Computed values

| Crystal | Symmetry | Case | Theory | Remark | Result |
|---|---|---|---|---|---|
| SiH₂CH₂CHCH₂* ⟶ SiHCH₂CHCH₂* + H* at the Si-terminated (011) facet of IrSi (lattice constants b < a < c) | - | - | harmonic transition-state theory on r2SCAN+rVV10//rev-vdW-DF2 | the same calculation in rev-vdW-DF2 missed its lab check on barriers | log10 of the forward rate constant in s⁻¹ (200 °C) 10.0; log10 of the forward rate constant in s⁻¹ (300 °C) 10.6; log10 of the forward rate constant in s⁻¹ (400 °C) 11.0; log10 of the backward rate constant in s⁻¹ (300 °C, per site at unit coverages) 7.6 |
| rhombohedral Al₂O₃ | R-3c, #167 | corundum-type, isotropic in-plane tensile strain in (10-10), zero stress normal to the plane | r²SCAN | past the first instability in r2SCAN | lowest phonon frequency (over a small supercell's wavevectors without the translations, negative if imaginary, at 9.4% biaxial strain) -2.58 THz |
| α-cristobalite SiO₂(101) surface with a single-silanol density of 4.9 nm⁻² | - | reaction O-Hf(NEtMe)3* + H2O2 → O-Hf(NEtMe)2(OOH)* + HNEtMe (co-reactant's ligand exchange; following O-H* + Hf(NEtMe)4 → O-Hf(NEtMe)3* + HNEtMe; the grafted Hf is bonded to one O and one OH of the surface), 1.63 nm² supercell | ωB97M-V//r2SCAN+rVV10 | not checked against measurements | adsorption energy before reaction (negative if bound) -0.72 eV; reaction energy (from the separated reactants to the separated products) -0.50 eV; reaction energy (from the separated reactants to the separated products, at the best site found) -0.96 eV; reaction energy (from the separated reactants to the adsorbed products, before desorption) -1.30 eV; desorption energy of the gaseous product 0.80 eV |
| Gd-doped wurtzite GaN with Gd on 8.33% of cation sites | - | (0001) film biaxially strained by +1%, one Ga₄₄Gd₄N₄₈ SQS, P reversal in 48 f.u., lowest path found, path unconstrained | r2SCAN+rVV10 | 4f levels left out | volume per cation site (at the transition state) 24.33 Å³; c/a ratio (at the transition state) 1.611; computed band gap (at the transition state) 1.97 eV |
| C | Fd-3m | Cl on C's site | DD-RSH-CAM | - | transition level above valence band (+2/+1) 1.62 eV; transition level below conduction band (+2/+1) 3.94 eV; transition level above valence band (+1/0) 2.74 eV; transition level below conduction band (+1/0) 2.82 eV; transition level above valence band (0/-1) 4.01 eV; transition level below conduction band (0/-1) 1.55 eV |
| tetragonal (P42/nmc) ZrO2 with Mg on 6.25% of the cation sites and compensating vacancies on 3.12% of the O sites | - | clamped to the polar phase's (111) plane at -2% biaxial strain, in its own lowest orientation, one quasi-random Zr30Mg2O62 cell | GGA-PBEsol | not checked against measurements | shortest edge of the pseudocubic cell 5.061 Å; middle edge of the pseudocubic cell 5.070 Å; longest edge of the pseudocubic cell 5.127 Å |
| (301) boundary between rutile TiO₂ grains tilted symmetrically about [010] | - | - | GGA-PBEsol | from thin grains and few k-points, so it can be tenths of an eV off; may depend on the cell's size | highest occupied level relative to the bulk valence band maximum -0.08 eV; lowest empty level relative to the bulk conduction band minimum 0.09 eV |
| B4 ZnO | - | In_Zn-V_Zn pair, charge +1, spin 1, about Cs symmetry, nucleus: O with 3 Zn at 1.91 to 1.94 Å, 3.56 Å from the atom with the most spin | r2SCAN on HSE06 geometries | - | quadrupole coupling eQVzz/h of ¹⁷O 2.22 MHz; net spin on the atom (in its Voronoi cell) 0.080 electrons |
| gaseous CF2CH2OH | - | - | ωB97M-V//ωB97X-D3(BJ) | not checked against measurements | adiabatic electron affinity 1.24 eV |
| SiF₂I adsorbed on the Co/Si-terminated CoSi₂(110) surface | - | - | RPBE//rev-vdW-DF2 | the same calculation in rev-vdW-DF2 missed its lab check; some starts fell apart, so it may be short-lived | formation energy (against HF(g), SiH4(g), HI(g) and H2(g)) -3.55 eV |
| non-crystalline In–Ga–Zn oxide with [In]:[Ga]:[Zn] = 4:1:1 | - | In atom (bonded to 6 O; 2.97 Å from the defect) at interstitial H (charge -1; as H on metal; nearest metals In at 1.9 Å, In at 2.0 Å, Ga at 2.8 Å, In at 3.0 Å and In at 3.1 Å) | HSE06 on r2SCAN geometries | such values missed their lab check, which had only other elements; a learned potential made the glass; usually not the lowest form at this charge | quadrupole coupling C_Q of ¹¹⁵In -186 MHz |
| the aqueous reaction H2O + InCl2(AsH2)(H2O) → AsH3 + InCl2(OH)(H2O) | - | undissociated molecules at 1 mol/L in pure water, no explicit solvent | r2SCAN-D4/SMD//B3LYP-D4 | checked against only a few measurements | Gibbs energy of reaction at 25 °C 51.1 kJ/mol |